CdHg4ZnS6 in Cm, (010) surface, 18.4 Å film by DFT (r2SCAN) → ionization energy 6.01 eV
NbPdV7 in Imm2 by DFT (PBEsol) → volume 13.6 Å³/atom